half-monolayer (2×1) phase of O in triply coordinated sites on Mo(110), surface Mo atom (bonded to 2 O and 10 Mo, and to Cl of the adsorbate; 1.1 Å below the adsorbate-free surface's top heavy atom) beside adsorbed atomic Cl, surface coverage 0.89 nm⁻² / r2SCAN+rVV10 / minimum bond distance r_min(Mo–O): 2.05 angstrom / longest Mo–O bond length: 2.07 angstrom / d_min(Mo–Mo): 2.68 angstrom / largest bonded Mo–Mo distance: 3.16 angstrom / surface–adsorbate Mo–Cl bond length: 2.57 angstrom
missing oxygen atom in a low-density amorphous InGaZnO4 network of 5.53 g/cm³, mean over 3 sites with 2 In + 1 Ga + 1 Zn around the O site, Fermi level at the conduction band minimum, against ½O2 / HSE (remark: a learned potential made the glass; not checked against measurements) / formation energy of the defect in the +2 charge state: 3.62 eV
the intermediate in the aqueous cleavage of the Si-H bond of Si(GeH3)(OH)2-H (a cluster model of SiGe) by HF2⁻, 3 further explicit waters, etchant at 1 mol/L, associative path; at this point: adduct / B3LYP-D4/C-PCM / r(Si–H_leaving): 1.482 angstrom / new-bond length d(Si–F): 1.779 angstrom / angle subtended at the central atom by the added group and the leaving group: 89 °
isolated neutral Mg–Al atom pair, in the lowest electronic state located / scalar-relativistic r2SCAN / energy of the highest occupied orbital at an internuclear distance of 1.4 Å: -4.99 eV / energy of the highest occupied orbital at an internuclear distance of 1.5 Å: -4.96 eV / energy of the highest occupied orbital at an internuclear distance of 1.6 Å: -4.77 eV / energy of the highest occupied orbital at an internuclear distance of 1.8 Å: -4.41 eV / energy of the highest occupied orbital at an internuclear distance of 2 Å: -4.14 eV / energy of the highest occupied orbital at an internuclear distance of 2.2 Å: -4.03 eV
beta-trisilicon tetranitride, Sb(N) center, charge +1, spin 1/2, on the N site with 3 Si at a mean 1.74 Å, about Cs symmetry, nucleus: Si with 3 N at 1.72 to 1.77 Å and 1 Sb at 2.41 Å, 2.41 Å from the atom with the most spin, mean of 2 alike / HSE (remark: this charge is never the stable one; the isotropic part lacks core polarization) / isotropic HFCC of ²⁹Si: 8.28 MHz / anisotropic ²⁹Si hyperfine constant b (A∥ = a + 2b): -1.73 MHz
ScAl2 in Fd-3m, No. 227, V(Al) center / r2SCAN + dilute-defect thermodynamics (remark: this method missed its lab check on diffusion in compounds) / effective defect formation energy E_f,eff from the local Arrhenius slope of concentration at 300 °C, stoichiometric compound: 1.61 eV / apparent activation energy of defect formation at 300 °C for a 0.2 at.% Al excess: 2.14 eV / apparent activation energy of defect formation at 300 °C for a 0.2 at.% Sc excess: 1.08 eV
amorphous In-Ga-Zn oxide (In:Ga:Zn = 2:2:1), O atom (bonded to 1 In, 2 Ga and 1 Zn; 2.87 Å from the defect) at interstitial H (charge +1; as a hydroxyl; nearest metals In at 2.3 Å, In at 2.6 Å, In at 2.7 Å, In at 2.7 Å and Ga at 3.0 Å) / LAK on r2SCAN geometries (remark: such values missed their lab check; a learned potential made the glass; includes a lasting rearrangement of the glass) / ¹⁷O NMR quadrupolar coupling parameter C_Q: 2.22 MHz
clean Si0.5Ge0.5(001)-2×1, band of the Si-H stretch of SiH bonded to two Cl and Si (one mode per cell) at the reacting site after the step SiH2Cl2(g) → SiHCl2* + H* (at the two atoms of one dimer (bare Si and bare Si)), simulation cell of 2.5 nm² / rev-vdW-DF2 (remark: not checked against measurements; the product may have lower forms) / infrared intensity I⊥ (per cell, field perpendicular to the surface plane): 0.9 km/mol
bulk InF3 in R-3c, etch reaction InF3(s) + HBr(g) → InF2Br(g) + HF(g) / r2SCAN+rVV10 / overall reaction energy per atom removed: 2.78 eV
AlAs(110) clean surface, reaction Sb (adatom) + As (top layer) → Sb (top layer) + As (adatom) (an adatom's exchange into the top layer), surface supercell of 1.36 nm² / r2SCAN+rVV10 (remark: not checked against measurements) / E_rxn: 0.59 eV
gaseous BMe2(OiPr)⁺, doublet, cation of: isopropoxydimethylborane / ωB97X-D3(BJ) / net atomic charge of boron in the Hirshfeld scheme: 0.32 e / least positive Hirshfeld group charge among the methyl ligands: 0.17 e / most positive Hirshfeld ligand charge q(CH3): 0.27 e / net Hirshfeld charge on the OiPr ligand: 0.24 e / net Hirshfeld spin population at the B site: 0.14 / minimum Hirshfeld spin population on a single methyl ligand: 0.21
In2O3(111) (bixbyite, hydroxylated, bridging OH: 3.4 nm⁻²), C atom (in C6H6N; bonded to H and 2 C; one of 5 alike) of the adsorbed product of the step OH* + aniline → NHPh* + H2O, surface coverage 0.56 nm⁻² / HSE06 ΔSCF on r2SCAN+rVV10 geometries (remark: the product may have lower forms) / binding energy Eb of the carbon 1s level with respect to the vacuum level of the surface without adsorbates (calibrated to one measured line): 288.60 eV